Within r²SCAN+rVV10, HfCl4 adsorbed on a full inhibitor layer of trimethoxy(propyl)silane (bound by Si(nPr)(OMe)3 → SiC5H13O2* + CH2O* + ½ H2; 2.0 per nm²), less one molecule per cell, on bare W(110) (1.48 nm² cell) (remark: the reference layer relaxed to a lower form) is found to have a shortest distance from the molecule's Cl to the surface's W of 2.57 Å, a shortest distance from the molecule's Hf to the surface's W of 2.99 Å, a shortest distance from the molecule's Hf to an inhibitor's O of 2.04 Å, a height of the precursor's Hf above the undisturbed layer's top heavy atom of -2.5 Å and a net Bader charge of the adsorbed molecule of -0.50 e.
an extra F atom at an interstitial site in a stack of amorphous HfO$_2$ between Ti$_3$AlC(001) electrodes (1.7 angstrom from the electrode's outer atomic plane at interface no. 1, 7.2×10¹³ per square centimetre) was studied in hybrid DFT (HSE06) (remark: one site in one model; includes a false magnetism of the electrode; only its sign was checked against measurements), where its shift of the electron barrier (positive if the effective work function rises) equals -0.02 eV.
the Nb + Cd system (two neutral atoms in free space) (head-on approach along the lowest potential curve found, at the stated c.m. energy) was studied in scalar-relativistic LDA (remark: not checked against measurements), where its distance of closest approach (at 1000 eV) equals 0.693 Å and its distance of closest approach (at 3000 eV) equals 0.4904 Å.
Within HSE06 (relaxed in HSE06), O$_2$ as a molecular interstitial in an amorphous oxide with cation composition In:Ga = 2:1 (at a site beside a void where it rests at charge 0 as a triplet O2 molecule, with O bonded to Ga at 2.33 Å, and O bonded to In at 2.41 Å) (remark: a learned potential made the glass; not checked against measurements, and a related check on crystals missed; one site in one model) is found to have a transition level below conduction band (0/-1) of 1.26 eV.
Within PBEsol ΔSCF on r²SCAN+rVV10 geometries, a Cl atom (bonded to Al of the surface) of reacted SiHCl3 (split into Cl2H2OSi (with OH from the slab, with no bond to the surface) and Cl (on Al)) on am-Al$_2$O$_3$ with a surface OH concentration of 7.2 per nm² (θ = 0.90 nm⁻²) (remark: not checked against measurements; one small patch, and a learned potential made the glass; the surface is metastable, as it has a lower form; other products may be lower) is found to have a core-level Cl 2p3/2 binding-energy shift (relative to Cl bonded to Si in gaseous SiHCl3) of -3.18 eV.
the N + Ni system (two neutral atoms in free space) (head-on approach along the lowest potential curve found, at the stated c.m. energy) was studied in scalar-relativistic MP2 (remark: not checked against measurements), where its distance of closest approach (at 10 eV) equals 1.076 Å, its distance of closest approach (at 30 eV) equals 0.913 Å, its distance of closest approach (at 100 eV) equals 0.708 Å, its distance of closest approach (at 300 eV) equals 0.538 Å, its distance of closest approach (at 1000 eV) equals 0.3647 Å and its distance of closest approach (at 3000 eV) equals 0.2261 Å.
Ge on Si's site next to interstitial O in α-quartz SiO2 in P3221 (charge -1, spin 1/2, about C1 symmetry) was studied in DD-PBE0 on HSE06 geometries, where its net spin on all the Ge atoms equals -0.02 electrons, its net spin on all the O atoms equals 1.04 electrons and its net spin on all the Si atoms equals -0.02 electrons.
the aqueous conversion of [LaF4(H2O)3]⁻ (distorted pentagonal bipyramidal, singlet) to [LaF4(H2O)2]⁻ (octahedral, singlet) (any H2O consumed or released counted as liquid water) was studied in r²SCAN-D4/SMD//B3LYP-D4 with no outer waters (remark: not checked against measurements), where its standard Gibbs energy change at 25 °C equals -2.3 kJ/mol.
Within DFT (PBEsol), wurtzite GaN with Ca on 16.7% of the cation sites and Ge on 16.7% of the cation sites (stress-free, one quasi-random Ga32Ca8Ge8N48 cell) (remark: not checked against measurements) is found to have a lattice constant a of 3.272 Å and a lattice constant c of 5.271 Å.
Ga$_2$O$_3$ in the amorphous state (defect-free) was studied in DFT (r2SCAN) (remark: such values missed their lab check; a learned potential made the glass), where its mean size of the quadrupole coupling C_Q of ⁷¹Ga (highest of 4 quenched samples) equals 17.3 MHz and its scatter (1σ) of the mean size of the quadrupole coupling C_Q of ⁷¹Ga (over 4 quenched samples) equals 0.6 MHz.
An In atom (bonded to 4 O at 2.06 to 2.10 Å) in InGaZnO$_4$ in the amorphous state (quenched structure 7, no defects) was studied in LAK on r²SCAN geometries (remark: such values missed their lab check, which had only other elements; a learned potential made the glass; the sign means little, as η is near 1), where its quadrupole coupling C_Q of ¹¹⁵In equals 176 MHz.
Within r²SCAN + a Boltzmann size-effect model, Heusler Cu$_2$HfAl ((111)-oriented single crystal, current in the (111) plane at 90° to [10-1], completely diffuse boundary scattering at the surfaces) (remark: not checked against measurements; its bulk resistivity comes from a calculation that missed its lab check) is found to have a thin-film resistivity at 295 K (5 nm thick) of 27.7 μΩ cm, a thin-film resistivity at 295 K (10 nm thick) of 19.9 μΩ cm and a thin-film resistivity at 295 K (20 nm thick) of 16.1 μΩ cm.